1. TiMnFe<sub>2</sub>Ir<sub>2</sub>Al<sub>2</sub> in I-4: PET-OMat-S (machine-learned potential) mean atomic volume 13.0 Å3/atom